When ZnTe/Hg0.25Mg0.75Se on ZnTe(001) is calculated with HSE06 + spin-orbit coupling, the barrier height for electrons going from the first layer to the second layer is -0.993 eV, the barrier height for holes going from the first layer to the second layer is 1.116 eV, the calculated bandgap of the first layer is 1.989 eV and the calculated bandgap of the second layer is 2.112 eV.

When Si(001) covered by Ca<sub>5</sub>Au<sub>2</sub> is calculated with r2SCAN with HSE06 band edges (remark: this method failed its lab check), the Φ<sub>Bn</sub> is 0.27 eV and the Φ<sub>Bp</sub> is 0.84 eV.

We ran r2SCAN+rVV10 on hexagonal Ta<sub>3</sub>AlC<sub>2</sub>(0001)/rhombohedral MoS<sub>2</sub>(0001) and found that its minimum interfacial distance is 2.49 Å and its interfacial dipole shift is 0.18 eV.

We ran r2SCAN with hybrid band edges on a-Nd<sub>2</sub>Zr<sub>2</sub>O<sub>7</sub> deposited on 4H-SiC (remark: a learned potential made the glass; 4f levels left out) and found that its valence band offset (VBO, barrier for holes) is 2.079 eV.

We ran r2SCAN on a crystalline Ir<sub>3</sub>Rh/a-Al<sub>2</sub>O<sub>3</sub> stack, interfacial oxygen 4.5 nm⁻² (remark: a learned potential made the glass; this method failed its lab check) and found that its gate electrode EWF is 6.143 eV.

We ran r2SCAN+rVV10 with HSE06 band edges on monolayer HfS2 on Bi(01-12) (remark: this method failed a lab check: a barrier's change between two contacts, against spectra) and found that its Φ<sub>Bn</sub> is 0.264 eV and its Φ<sub>Bp</sub> is 1.789 eV.

We ran r2SCAN+rVV10 on a chalcopyrite AgGaTe<sub>2</sub>(110)/chalcopyrite ZnSnSb<sub>2</sub>(110) stack (remark: not checked against measurements) and found that its barrier height for holes going from the film to the substrate is -0.45 eV and its barrier height for electrons going from the substrate to the film is 0.11 eV.

We ran r2SCAN+rVV10 on Pnnm NiSb2(010) on Fddd TiGe2(111) and found that its interface separation energy is 1.48 J/m^2, its minimum interfacial distance is 2.31 Å and its contact potential difference Φ(film) − Φ(substrate) is 0.31 eV.

When rhombohedral Al<sub>2</sub>O<sub>3</sub>(01-12)/bcc Mo(100) is calculated with r2SCAN+rVV10 (remark: an idealized interface; this method failed its lab check), the reciprocal of the frozen-ion interface capacitance per unit area is -1.1 m²/F and the extra SiO₂-equivalent thickness with electronic screening only is -0.4 Å.

When a film of D03 LaMg<sub>3</sub>(110) on cubic AlP(110) is calculated with r2SCAN+rVV10 with HSE06 band edges (remark: this method failed a lab check: a barrier's change between two metals on one substrate), the Φ<sub>Bn</sub> is 0.48 eV and the Φ<sub>Bp</sub> is 1.78 eV.

We ran r2SCAN on N-terminated diamond(110) covered by HfRh and found that its specific interfacial energy is 3.87 J/m^2.

We ran r2SCAN on α-Ga<sub>2</sub>O<sub>3</sub>(0001) covered by YC<sub>2</sub> and found that its specific interfacial energy is -3.50 J/m^2.

When rhombohedral SrZrN<sub>2</sub>(10-14)/rhombohedral B(01-12) is calculated with r2SCAN+rVV10, the interface separation energy is 2.61 J/m^2, the minimum interfacial distance is 1.52 Å and the interfacial dipole shift is -2.62 eV.

When rhombohedral AlF<sub>3</sub>(01-12)/orthorhombic RuP<sub>2</sub>(010) is calculated with r2SCAN+rVV10, the interface separation energy is 0.88 J/m^2, the minimum interfacial distance is 2.20 Å and the interfacial dipole shift is 1.39 eV.

We ran r2SCAN on a largely disordered Ba<sub>3</sub>Nb/a-HfSiO<sub>4</sub> stack, interfacial oxygen 2 nm⁻² (remark: a learned potential made the glass; this method failed its lab check) and found that its gate electrode EWF is 3.750 eV.

We ran r2SCAN+rVV10 on orthorhombic Ru<sub>2</sub>Si(010)/orthorhombic GdAlO<sub>3</sub>(001) (remark: this method failed a lab check: work of separation) and found that its interface separation energy is 1.61 J/m^2.

We ran r2SCAN on ZnTe(110) covered by Pd<sub>5</sub>B<sub>2</sub> and found that its specific interfacial energy is 0.55 J/m^2.

We ran r2SCAN with HSE06 band edges on BePd on Si(110) (remark: this method failed its lab check) and found that its Φ<sub>Bn</sub> is 0.51 eV and its Φ<sub>Bp</sub> is 0.61 eV.

We ran r2SCAN+rVV10 with HSE06 band edges on Fm-3m Au(111) on P42/mnm TiO2(110) (remark: this method failed a lab check: a barrier's change between two metals on one substrate) and found that its Φ<sub>Bn</sub> is 0.58 eV and its Φ<sub>Bp</sub> is 2.80 eV. Measurements on Au on TiO2 (amorphous) find a Schottky barrier for electrons of 0.75 eV (303 K, ideality factor 15.6, ALD film, nanostructured Au contacts, I-V).

When hexagonal TaS<sub>2</sub>(0001)/rhombohedral MgPSe<sub>3</sub>(0001) is calculated with r2SCAN+rVV10 (remark: this method failed a lab check: work of separation), the interface separation energy is 0.29 J/m^2.

We ran r2SCAN on GaN(10-10) covered by YSi and found that its specific interfacial energy is 0.66 J/m^2.

We ran r2SCAN with HSE06 band edges on a largely disordered PtTi/a-HfO<sub>2</sub> stack, interfacial oxygen 2 nm⁻² (remark: a learned potential made the glass; doubtful) and found that its Φ<sub>Bp</sub> is 3.881 eV.

When InBi on GaP(110) is calculated with r2SCAN, the specific interfacial energy is 0.59 J/m^2.

When a β-FeSi<sub>2</sub>(110)/cubic PbSe(111) stack is calculated with r2SCAN+rVV10 with HSE06 band edges, the barrier height for holes going from the film to the substrate is -0.24 eV.

We ran r2SCAN+rVV10 with HSE06 band edges on P63/mmc AuSn(0001) on Fm-3m Xe(111) (remark: this method failed a lab check: a barrier's change between two metals on one substrate) and found that its Φ<sub>Bn</sub> is 3.24 eV and its Φ<sub>Bp</sub> is 3.73 eV.

When Co(0001) on N-ended MoN(11−20) (δ-MoN structure) is calculated with r2SCAN+rVV10, the separation between the metal and substrate slabs is 0.98 Å.

We ran HSE06 + spin-orbit coupling on a Sn<sub>0.125</sub>Ge<sub>0.875</sub>/Al<sub>0.875</sub>In<sub>0.125</sub>As heterostructure (substrate: Ge(110)) and found that its barrier height for holes going from the first layer to the second layer is 1.317 eV, its calculated bandgap of the first layer is 0.266 eV and its calculated bandgap of the second layer is 1.811 eV.

We ran r2SCAN+rVV10 on Sb(0001) on Ta3N5(110) (pseudobrookite structure) (remark: this method failed its lab check) and found that its work of interfacial separation per unit area is 0.46 J/m^2, its interfacial work of adhesion (bounded above by 2γ of the metal) is 0.46 J/m^2 and its contact angle is 58 deg.

When tetragonal Sr<sub>2</sub>Nb<sub>5</sub>O<sub>9</sub>(001)/cubic ZnS(110) is calculated with r2SCAN+rVV10, the minimum interfacial distance is 1.96 Å and the interfacial dipole shift is -1.79 eV.

We ran r2SCAN+rVV10 on Pm-3m ScPt3(100) on Pmn21 Cu2CdSiS4(010) (remark: this method failed a lab check: work of separation) and found that its interface separation energy is 1.46 J/m^2.

When Si(001) covered by Ni<sub>2</sub>Si, with interfacial Ba is calculated with r2SCAN, the specific interfacial energy is 1.09 J/m^2.

When rosiaite-type PbSb<sub>2</sub>O<sub>6</sub>(10-11)/hexagonal In<sub>2</sub>Se<sub>3</sub>(10-10) is calculated with r2SCAN+rVV10, the interface separation energy is 0.75 J/m^2, the minimum interfacial distance is 2.09 Å and the interfacial dipole shift is -0.09 eV.